Computed values

Within r2SCAN and r2SCAN+rVV10, Ba₂Te₂S₅ (P1̄, #2) (remark: has imaginary modes) is found to have an electronic permittivity of 7.53, a refractive index of 2.74, a birefringence of 1.299, a reflectance below the gap of 0.217, an electronic polarisability of 44.3 Å³ per formula unit and a highest polar longitudinal frequency of 347 cm-1.